{"formula": "low-density a-InGaZnO4 (ρ = 4.75 g/cm³)", "case": "O atom (bonded to 1 In, 1 Ga and 1 Zn at 1.86 to 2.13 Å), undefected host, quenched structure no. 5", "xc": "HSE06 on r²SCAN geometries", "remark": "such values missed their lab check; a learned potential made the glass", "quadrupole coupling C_Q of ¹⁷O [MHz]": 5.38}